Simulation summary

Calculations on the reaction [C2H3O2]* + Mo(cht)(CO)3 → [C2H3O2]Mo(cht)(CO)2* + CO (Mo(cht)(CO)3 = tricarbonyl(cycloheptatriene)molybdenum) at a full inhibitor layer of acetic acid (bound by AcOH → C2H3O2* + ½ H2; 7.4 per nm²), less one molecule per cell, on bare W(110) (1.48 nm² cell) with r2SCAN+rVV10 (remark: not checked against measurements; a lower path may exist; from a constrained structure, not a true saddle) yield a transition-state energy (relative to the separated reactants) of 1.82 eV and an activation barrier (from the adsorbed state) of 2.36 eV.
Calculations on the reaction [C5H7O2]* + Mo(NMe2)4 → NMe2* + [C5H7O2]Mo(NMe2)3 (Mo(NMe2)4 = tetrakis(dimethylamido)molybdenum) at a full inhibitor layer of acetylacetone (enol) (bound by Hacac + NH2* → C5H7O2* + NH3; 3.4 per nm²), less one molecule per cell, on amorphous Si3N4 with 4.3 NH2 and 4.3 NH per nm² (1.16 nm² cell) with r2SCAN+rVV10 (remark: not checked against measurements; from a constrained structure, not a true saddle; its edge-sharing tetrahedra may be unusually reactive; one patch of a glass that a learned potential made; the slab has a lower form) yield a transition-state energy (relative to the separated reactants) of 3.06 eV and an activation barrier (from the adsorbed state) of 4.10 eV.
With optB88-vdW//r2SCAN+rVV10, we obtain for the reaction O-H* + MoCl5 → O-MoCl4* + HCl at a full inhibitor layer of ethanol (bound by EtOH + OH* → C2H5O* + H2O; 3.4 per nm²), less one molecule per cell, on non-crystalline SiO2 with 4.1 surface OH groups per square nanometer (simulation cell cross-section 1.45 nm²) (remark: not checked against measurements; from a constrained structure, not a true saddle; one patch of a glass that a learned potential made; the slab has a lower form) a transition-state energy (relative to the separated reactants) of -0.46 eV, an activation barrier (from the adsorbed state) of 0.70 eV and a shift of the transition-state energy by the inhibitor (inhibited less uninhibited surface, each at its best site) of 0.16 eV.
With optB88-vdW//r2SCAN+rVV10, we obtain for the reaction [C5H14NSi]* + Ta(NMe2)5 → NMe2* + [C5H14NSi]Ta(NMe2)4* (Ta(NMe2)5 = pentakis(dimethylamido)tantalum) at a full inhibitor layer of (dimethylamino)trimethylsilane (bound by SiMe3(NMe2) → SiC5H14N* + ½ H2; 1.9 per nm²) on bare (0001) face of ruthenium (simulation cell cross-section 1.57 nm²) (remark: not checked against measurements; from a constrained structure, not a true saddle) a transition-state energy (relative to the separated reactants) of 2.42 eV and an activation barrier (from the adsorbed state) of 3.24 eV.
Calculations on the reaction O-H* + Ru(EtCp)2 → O-Ru(EtCp)* + EtCpH (Ru(EtCp)2 = bis(ethylcyclopentadienyl)ruthenium) at a full inhibitor layer of acetic acid (bound by AcOH + OH* → C2H3O2* + H2O; 5.4 per nm²), less one molecule per cell, on non-crystalline Al2O3 with 7.2 surface OH groups per square nanometer (simulation cell cross-section 1.11 nm²) with HSE06-D3(BJ)//r2SCAN+rVV10 (remark: not checked against measurements; from a constrained structure, not a true saddle; one patch of a glass that a learned potential made; the reference layer relaxed to a lower form; the slab has a lower form) yield a transition-state energy (relative to the separated reactants) of 1.93 eV, an activation barrier (from the adsorbed state) of 2.88 eV and a shift of the transition-state energy by the inhibitor (inhibited less uninhibited surface, each at its best site) of 0.98 eV.
Calculations on the reaction O-H* + HfI4 → O-HfI3* + HI at a full inhibitor layer of butanethiol (bound by BuSH + OH* → C4H9S* + H2O; 3.3 per nm²) on amorphous HfO2 with 6.7 OH per nm² (1.19 nm² cell) with HSE06-D3(BJ)//r2SCAN+rVV10 (remark: not checked against measurements; one patch of a glass that a learned potential made) yield a transition-state energy (relative to the separated reactants) of -0.18 eV, an activation barrier (from the adsorbed state) of 1.50 eV, a shift of the transition-state energy by the inhibitor (inhibited less uninhibited surface, each at its best site) of 2.42 eV, a reaction energy (from the separated reactants to the adsorbed products) of -0.36 eV and a reaction energy (from the separated reactants to the separated products) of -0.13 eV.